{"compound": "orthorhombic Mo2N", "space_group": "Pbcn, No. 60", "method": "r2SCAN", "stiffness matrix element C44 [GPa]": 127, "stiffness matrix element C55 [GPa]": 156, "stiffness matrix element C66 [GPa]": 160}
{"compound": "tetragonal AgLaOSe", "space_group": "P4/nmm, No. 129", "method": "r2SCAN", "stiffness matrix element C11 [GPa]": 146, "stiffness matrix element C12 [GPa]": 53.2, "stiffness matrix element C13 [GPa]": 50.4, "stiffness matrix element C33 [GPa]": 87.8, "stiffness matrix element C44 [GPa]": 32.3, "stiffness matrix element C66 [GPa]": 46.7}
{"compound": "monoclinic TiTe2O6", "space_group": "P21/c, No. 14", "method": "r2SCAN", "d_NN(Te–O) [Å]": 1.86, "d_NN(Ti–O) [Å]": 1.94}
{"compound": "hexagonal Al3Ag6La2", "space_group": "P-62m, No. 189", "method": "r2SCAN", "average Bader volume of La [Å^3]": 23.8, "average Bader volume of Ag [Å^3]": 24.7, "average Bader volume of Al [Å^3]": 14.4}
{"compound": "tetragonal Sn3ZnSr", "space_group": "I4mm, No. 107", "method": "r2SCAN", "L* value": 82, "CIE 1976 a* coordinate": 0.00, "CIE b*": -2, "chroma C*": 2}
{"compound": "monoclinic SnCu2S2", "space_group": "Pm, No. 6", "method": "r2SCAN", "Bader partial charge averaged over Cu sites [e]": 0.46, "Bader partial charge averaged over Sn sites [e]": 0.99, "Bader partial charge averaged over S sites [e]": -0.96}
{"compound": "hexagonal Mg6ScY2", "space_group": "P6/mmm, No. 191", "method": "r2SCAN", "real part of the dielectric constant at a wavelength of 633 nm": -9.2, "ε_2 at 633 nm": 15}
{"compound": "tetragonal Zn2Ag5Sr2", "space_group": "P4/mmm, No. 123", "method": "r2SCAN", "remark": "elastically unstable", "ρ_calc [g/cm^3]": 7.08}
{"compound": "CaAg2Zn2", "space_group": "I4/mmm", "method": "r2SCAN", "average Bader volume of Ca [Å^3]": 15.0, "average Bader volume of Ag [Å^3]": 22.9, "average Bader volume of Zn [Å^3]": 19.6}
{"compound": "monoclinic CdMgNa2F6", "space_group": "P21/c, No. 14", "method": "r2SCAN", "atomic volume [Å³/atom]": 12.4}
{"compound": "orthorhombic SnS2", "space_group": "Ibam, No. 72", "method": "r2SCAN+rVV10", "tin 5s occupation number per atom": 1.2, "normalized first moment of the occupied Sn 5s projected density of states about the VBM [eV]": -7.74, "tin 5p occupation number per atom": 1.9, "sulfur 3p occupation number per atom": 4.6, "normalized first moment of the occupied S 3p projected density of states about the VBM [eV]": -1.80}
{"compound": "tetragonal Al2GaMg", "space_group": "P4/mmm, No. 123", "method": "r2SCAN", "stiffness matrix element C11 [GPa]": 120, "stiffness matrix element C12 [GPa]": 49.7, "stiffness matrix element C13 [GPa]": 43.6, "stiffness matrix element C33 [GPa]": 101, "stiffness matrix element C44 [GPa]": 33.6, "stiffness matrix element C66 [GPa]": 35.8}
{"compound": "Cs2RbVBr6", "space_group": "Fm-3m", "method": "r2SCAN+U+rVV10", "bromine 4p occupation number per atom": 5.6, "normalized first moment of the occupied Br 4p projected density of states about the VBM [eV]": -1.56}
{"compound": "monoclinic Ce8C4O3", "space_group": "C2/m, No. 12", "method": "r2SCAN", "N(E_F) [per eV per atom]": 0.96}
{"compound": "rhombohedral HfBiTe", "space_group": "R-3m, No. 166", "method": "r2SCAN+rVV10", "R(450 nm) [%]": 47, "R(550 nm) [%]": 49, "R(633 nm) [%]": 55, "R(650 nm) [%]": 55}
{"compound": "trigonal Fe3La2", "space_group": "P-3m1, No. 164", "method": "r2SCAN+rVV10", "plasma energy ħω_p [eV]": 2.27, "rms Fermi velocity ⟨v_F²⟩^(1/2) [×10⁵ m/s]": 2.15, "product of electrical resistivity ρ and carrier mean free path λ [×10⁻¹⁶ Ω m²]": 23.6, "minimum unscreened plasma frequency [eV]": 1.28, "largest principal plasma frequency [eV]": 2.62, "product of resistivity and electron mean free path along the most favourable axis [×10⁻¹⁶ Ω m²]": 18.0}